Calculated properties

r2SCAN run on Rb2Na9LiO6 [Pm] finished: E_form = -1.33 eV/atom